Computed values

BaSrAl4O8 (P-31m), neutral copper in an interstitial position, 42-atom cell
functional: DFT-r2SCAN
maximum host-atom displacement: 0.227 Å

InAl5N6 (P3m1), neutral missing nitrogen atom (site 1 of 6), 48-atom cell
functional: DFT-HSE06
remark: doubtful
calculated largest eigenvalue gap in the neighborhood of the Fermi level: 2.123 eV
total magnetization of the cell: 1 μB

In3Ga5N8 (Pm), neutral missing nitrogen atom (site 6 of 8), 32-atom cell
functional: DFT-PBEsol
calculated largest eigenvalue gap in the neighborhood of the Fermi level: 1.166 eV
calculated occupied-unoccupied gap: 0.000 eV

Ba2CuGeSi2 (Fmmm), neutral Cu vacancy, 24-atom cell
functional: DFT-PBEsol
N(E) within ~0.4 eV of E_F: 0.424 states/eV per atom

PtPd3Se8 (C2/m), 2D slab, 1 layer
functional: rVV10
cleaving energy: 0.63 J m⁻²

orthorhombic perovskite ScAlO3, substitutional silver impurity at the aluminum site, 1 in 8
functional: DFT-PBEsol
calculated largest eigenvalue gap in the neighborhood of the Fermi level: 2.956 eV
calculated occupied-unoccupied gap: 0.408 eV

NbCo2 (Cmcm)
functional: DFT-PBEsol
a-axis length: 4.711 Å
unit-cell parameter b: 8.159 Å
c-axis length: 7.652 Å
crystallographic density D_x: 9.520 g/cm3
average nearest-neighbor distance ⟨d_NN⟩: 2.475 Å
avg. distance from Nb to its 16 NNs: 2.787 Å

(001)-oriented ScAu3 surface (Pmmn), 14.9 Å film
functional: DFT-PBEsol
work function Φ: 4.55 eV

Mg5IrPd4 (P4/mmm)
functional: PET-OMAD-S (machine-learned potential)
formation energy per atom: -0.61 eV per atom

In2GaAlN4 (Amm2), neutral missing indium atom, 32-atom cell
functional: r²SCAN+D3(BJ)-ATM
total magnetization of the cell: 3 μB
largest local magnetic moment (spin contribution): 0.651 μB

InGa3As4 (Pm-3m)
functional: DFT-HSE06
N(E) within ~0.4 eV of E_F: 0.411 states/eV per atom

stannite CuZn2InS4 (I-42m)
functional: MACE-MPA-0 (machine-learned potential)
formation energy per atom: -0.65 eV per atom